subsurface interstitial O under the Rh(111) surface, the most weakly bound atom of an adsorbed layer of 5.3 O atoms/nm² (3 per cell), with the others left on the surface, most stable site 2.15 to 4.3 Å deep by rev-vdW-DF2 => vibrational frequency of O in the fixed host (lowest of three modes) 566 cm⁻¹, vibrational frequency of O in the fixed host (middle of three modes) 570 cm⁻¹, vibrational frequency of O in the fixed host (highest of three modes) 615 cm⁻¹
reaction TaNBr* + H* → TaN* + HBr* on N-terminated ε-TaN(10-11) by optB88-vdW//rev-vdW-DF2 (remark: this method puts whole depositions too far uphill) => reaction energy (each species adsorbed separately) 2.75 eV
amorphous InGaZnO4, Ga atom (neighbours O at 1.89, 1.94, 1.97 and 1.97 Å; H at 1.69 Å; nearest metal In at 3.00 Å; 1.69 Å from the defect) at an O vacancy holding one H (charge +1; as H on metal; the missing O was bonded to 2 In, 1 Ga and 1 Zn; nearest metals Ga at 2.0 Å, In at 2.3 Å, Zn at 2.3 Å, In at 2.4 Å and Zn at 3.3 Å) by r2SCAN ΔSCF (remark: not checked against measurements; a learned potential made the glass; without the cell's charged background, about 0.2 eV higher per unit of positive charge) => core-level Ga 2p binding-energy shift (relative to its element's mean in the defect-free film) 0.44 eV
wurtzite GaN co-doped with Mg (16.7% of cation sites) and Ti (16.7% of cation sites), stress-free, one quasi-random Ga32Mg8Ti8N48 cell by LDA (remark: not checked against measurements) => lattice constant a 3.203 Å, lattice constant c 5.137 Å
β-Si₃N₄(0001) with mixed OH/NH termination (6.0 and 6.0 groups per nm², respectively), reaction O-H* + Mo(MeCp)(CO)2(NO) → O-Mo(CO)2(NO)* + MeCpH (Mo(MeCp)(CO)2(NO) = dicarbonyl(methylcyclopentadienyl)(nitrosyl)molybdenum), 1.50 nm² cell by ωB97M-V//r2SCAN+rVV10 (remark: r2SCAN+rVV10 missed its lab check on barriers; a higher saddle may lie on the way; an unconfirmed saddle; the slab has a lower form) => activation barrier (from the adsorbed state) 1.85 eV, transition-state energy (relative to the separated reactants) 0.97 eV
2,2,6,6-tetramethyl-3,5-heptanedione (enol) adsorbed on Mo(110), with half a layer of O in threefold hollows (2×1), coverage 0.55 per nm², intact by r2SCAN+rVV10 (remark: at best metastable, as a reacted form is lower in r2SCAN+rVV10) => net Bader charge on the adsorbate 0.03 e, work function change on adsorption -1.10 eV
polar Pca2₁ HfO₂ containing Ca on 9.38% of cation sites together with compensating O-site vacancies on 4.69% of O sites, stress-free, one quasi-random Hf29Ca3O61 cell, single domain, axis 1 the long one and 3 along the polarization as counted from fluorite by r2SCAN+rVV10 (remark: the polar phase is strongly distorted; a more distorted form of the stress-free polar phase is lower) => clamped-ion piezoelectric constant e33 0.37 C/m², internal-strain part of the piezoelectric constant e33 -0.53 C/m², clamped-ion elastic constant C33 441 GPa
elementary step RuH(PF₃)* + * → Ru(PF₃)* + H* on RuAl(100) with Al termination by r2SCAN+rVV10//rev-vdW-DF2 (remark: this method puts whole depositions too far uphill) => reaction energy (each species adsorbed separately) 0.74 eV
diamond cubic Si, Se_{Si}-Sb_{Si} associate, net spin 0 μB at charge +1 and 1 μB at charge 0 by HSE06 (remark: it has rearranged away from the named sites; such values missed their lab check) => relaxation energy (charge +1, from the geometry of charge 0) 0.04 eV, Huang Rhys factor (charge +1, from the geometry of charge 0) 2.1, effective phonon energy (charge +1, along the +1/0 configuration coordinate) 21 meV, relaxation energy (charge 0, from the geometry of charge +1) 0.04 eV, Huang Rhys factor (charge 0, from the geometry of charge +1) 1.9, effective phonon energy (charge 0, along the +1/0 configuration coordinate) 20 meV
Nb on B's site in free-standing monolayer h-BN by rev-vdW-DF2 (remark: the conduction band edge is a weakly bound state; such values missed their lab check) => transition level below conduction band (+2/+1) 5.94 eV, transition level below conduction band (+1/0) 3.04 eV
a-SiO₂ with OH:Si = 1:6 (Si₃₆O₇₅H₆ cell), reaction Si-OH + NH3 → Si-NH2 + H2O of one molecule with one Si-OH bond, at one 1.62 Å bond picked for a low product, with the attacked Si bonded to 4 O, and the leaving O to 1 H and 1 Si at an angle of 114° to the bond by PBE0-D3(BJ) on r2SCAN+rVV10 geometries (remark: barely checked against measurements; the glass is a bond-switching model; other bonds change too; probably about 0.2 eV too low, to judge by coupled cluster on molecules; the highest of 2 saddles; includes the molecule's move from another atom, where it may react more easily) => activation barrier (from the molecule's lowest state beside the bond) 1.69 eV
Ni adatom on Si-terminated fluorite NiSi2(311), ideal cut, lowest-energy termination by PBEsol (remark: the same calculation in r2SCAN missed its lab check on pure metals' adatoms; its lowest form is Ni on Si's site plus Si adatom; a lower path may exist; a lower form of the defect may exist; this ideal face wouldn't be stable in equilibrium) => migration barrier (along [0-11]) 0.76 eV, migration barrier counted from the lowest metastable state on its path (along [0-11]) 0.74 eV, saddle-point energy relative to the unreconstructed defect (along [0-11]) 0.72 eV, migration barrier (across [0-11]) 1.69 eV, migration barrier counted from the lowest metastable state on its path (across [0-11]) 1.64 eV
gaseous MgCpCl by PBE0-D3(BJ) => dipole moment 3.02 D, HOMO energy -7.32 eV, calculated HOMO-LUMO gap 6.51 eV, zero-point energy 223.8 kJ/mol, standard entropy at 298 K 334 J/(mol K), harmonic wavenumber of the strongest infrared band 810 cm-1
TiN(001)/amorphous ZrO₂/TiN(001) with an excess of 5.2 O atoms nm⁻², O atom (bonded to 1 Ti at 1.77 Å and 1 Zr at 2.01 Å with an angle of 137°; 2.0 Å into the amorphous ZrO2 from the electrode's outer plane) in a stack by PBEsol ΔSCF on r2SCAN geometries (remark: atoms' shifts narrowly missed their lab check; one small model of the interface; the oxide's binding energies are probably too high) => core-level O 1s binding energy (from the Fermi level, calibrated to one measured line) 529.81 eV
4H-SiC, Br_{C}, 4H polytype, hexagonal (h) C site, charge +3, no free-carrier scattering, 1e20 defects/cm³, averaged over directions by r2SCAN + T-matrix and Boltzmann transport (remark: this method missed its lab check on dopants that give free carriers; the defect's scattering is probably a little low) => lattice thermal conductivity at 300 K (with only the defect's force-constant change) 268 W/(m K)
amorphous In-Ga oxide (In:Ga = 1:5), O atom (of those within 4 Å) whose 1s level changes most at interstitial H (charge -1) by LAK on r2SCAN geometries (remark: such values missed their lab check; a learned potential made the glass; some sites include a lasting rearrangement of the glass; most sites probably have a lower form) => size of the quadrupole coupling C_Q of ¹⁷O (mean over 8 sites) 4.77 MHz, size of the quadrupole coupling C_Q of ¹⁷O (lowest of 8 sites) 2.18 MHz, size of the quadrupole coupling C_Q of ¹⁷O (highest of 8 sites) 6.26 MHz, scatter (1σ) of the size of the quadrupole coupling C_Q of ¹⁷O (over 8 sites) 1.19 MHz, size of the quadrupole coupling C_Q of ¹⁷O (mean over the 4 sites where it's bonded to 3 Ga) 5.29 MHz, size of the quadrupole coupling C_Q of ¹⁷O (mean over the 3 sites where it's bonded to 1 In and 2 Ga) 4.93 MHz
the reaction Al(CH3CH(CH2)CH3)2* + RhF6* → Al(CH3CH(CH2)CH3)2F* + RhF5* on Al/Rh-terminated RhAl(110) by RPBE//rev-vdW-DF2 (remark: this method puts whole depositions too far uphill) => reaction energy (each species adsorbed separately) -3.77 eV
the gas-phase ligand exchange Si(CH3)3(N(CH3)2) + SiH3N(CH3)2 → Si(CH3)2(N(CH3)2)2 + SiH3CH3 by transition-state theory with Eckart tunneling on PBE0-D3(BJ)//ωB97X-D3(BJ) (remark: not checked against measurements) => log10 of the rate constant in cm³ molecule⁻¹ s⁻¹ (100 °C, high-pressure limit) -47.2, log10 of the rate constant in cm³ molecule⁻¹ s⁻¹ (200 °C, high-pressure limit) -41.0, log10 of the rate constant in cm³ molecule⁻¹ s⁻¹ (300 °C, high-pressure limit) -36.9, log10 of the rate constant in cm³ molecule⁻¹ s⁻¹ (400 °C, high-pressure limit) -34.1
O dangling bond backed by one Hf near the amorphous HfO₂/monolayer MoS₂ interface, 2.0 Å into the amorphous HfO2 from interface 1 by r2SCAN+rVV10 (remark: one site in one model; shallow levels aren't counted) => stable charge with the Fermi level at the VBM of monolayer MoS2 1 e, stable charge with the Fermi level at the CBM of monolayer MoS2 -1 e
wurtzite GaN with Mg on 2.08% of the cation sites and O on 2.08% of the anion sites, stress-free, one quasi-random Ga47MgN47O cell, uniform polarization reversal through the layered hexagonal structure by PBEsol (remark: not checked against measurements) => switching barrier 447.0 meV per formula unit, energy of the reversed state relative to the start, with the dopants left in place 0.0 meV per formula unit
isolated slab with 3 metal-atom layers built from bulk ferroelectric Pca21 HfO₂ in the (111) orientation, polar axis c, with 4 H2O taken up on each face and 1 × (H⁺ taken off on the positive face and H⁺ added on the negative face) per 45 Å² cell by HSE06 on r2SCAN+rVV10 geometries (remark: not checked against measurements; some molecules are loosely bound and turn easily; sensitive to the arrangement of H; the k-mesh can miss a band edge) => ionisation energy (polarization's positive face) 6.95 eV, ionisation energy (polarization's negative face) 6.03 eV
O vacancy with added H near the interface of amorphous HfO2 on monolayer WSe2, 2.0 Å into the amorphous HfO2 from interface 1 by r2SCAN+rVV10 (remark: one site in one model; not checked against measurements) => binding energy (positive if bound) relative to a free H atom (charge +1 before and after) 3.80 eV
trimethyl(pyrrolidino)silane adsorbed on Ru(0001), with a quarter layer of O in hcp hollows (2×2), coverage 0.99 per nm², intact by rev-vdW-DF2 => shortest bond from adsorbate H to surface Ru 1.94 Å
gas-phase reaction Pb(OEt)2 → PbH(OEt) + MeCHO by PBE0-D3(BJ) => magnitude of the transition state's imaginary frequency 302 cm-1, C-H distance in the transition state (breaking bond) 1.945 Å, Pb-O distance in the transition state (breaking bond) 2.444 Å, Pb-H distance in the transition state (forming bond) 1.935 Å